Calculated properties

formula	case	method	remark	result
gaseous SiF3(NHMe)	name: trifluoro(methylamino)silane	ωB97M-V//ωB97X-D3(BJ)	not checked against measurements	vertical IE 10.30 eV; adiabatic IE 9.62 eV
gaseous IF6	name: iodine hexafluoride	PBE0-D3(BJ)//ωB97X-D3(BJ)	not checked against measurements	vertical IE 11.21 eV; adiabatic IE 10.59 eV; E(neutral) − E(anion) with both at the neutral equilibrium geometry 4.09 eV; adiabatic electron affinity 5.07 eV; vertical detachment energy (VDE) of the anion 5.84 eV
gaseous VH2	name: vanadium dihydride	B2GP-PLYP-D3(BJ)//ωB97X-D3(BJ)	not checked against measurements	vertical IE 8.31 eV; E(neutral) − E(anion) with both at the neutral equilibrium geometry 0.48 eV; adiabatic electron affinity 0.66 eV; vertical detachment energy (VDE) of the anion 0.92 eV
gaseous ClO2F	name: fluorodioxochlorine	ωB97M-V//ωB97X-D3(BJ)	not checked against measurements	vertical IE 12.96 eV; ionization energy (adiabatic, cation in loosely held pieces) 12.53 eV; E(neutral) − E(anion) with both at the neutral equilibrium geometry 0.23 eV; AEA to a markedly elongated anion structure 2.31 eV
gaseous Fe(C2H4)(CO)4	name: tetracarbonyl(ethylene)iron	B2GP-PLYP-D3(BJ)//ωB97X-D3(BJ)	not checked against measurements; the double hybrid and the other functionals disagree; an electronic state is unsure	vertical IE 9.45 eV
gaseous HfO	name: hafnium monoxide	B2GP-PLYP-D3(BJ)//ωB97X-D3(BJ)	not checked against measurements	vertical IE 7.77 eV
gaseous AuF	name: gold monofluoride	PBE0-D3(BJ)//ωB97X-D3(BJ)	not checked against measurements; includes a large, rough spin-orbit shift	vertical IE 10.89 eV; adiabatic IE 10.81 eV
gaseous Ni(CO)(N2)	name: carbonyl(dinitrogen)nickel	ωB97M-V//ωB97X-D3(BJ)	not checked against measurements; unsure, as CCSD(T) disagrees; the double hybrid and the other functionals disagree	vertical IE 7.30 eV; adiabatic IE 7.02 eV
gaseous SiH(NH2)3	name: triaminosilane	B2GP-PLYP-D3(BJ)//ωB97X-D3(BJ)	not checked against measurements	vertical IE 9.26 eV; adiabatic IE 8.70 eV
gaseous Se(NH2)(NEtMe)	name: amido(ethylmethylamido)selenium	ωB97M-V//ωB97X-D3(BJ)	not checked against measurements	vertical IE 8.47 eV
gaseous GaCl(OH)2	name: chlorodihydroxogallium	B2GP-PLYP-D3(BJ)//ωB97X-D3(BJ)	not checked against measurements	vertical IE 11.90 eV; adiabatic IE 11.07 eV; adiabatic electron affinity 1.02 eV; vertical detachment energy (VDE) of the anion 2.48 eV
gaseous Si(OH)3	name: trihydroxosilicon	ωB97M-V//ωB97X-D3(BJ)	not checked against measurements	vertical IE 8.08 eV; adiabatic IE 6.60 eV; E(neutral) − E(anion) with both at the neutral equilibrium geometry 0.72 eV; adiabatic electron affinity 1.44 eV; vertical detachment energy (VDE) of the anion 2.25 eV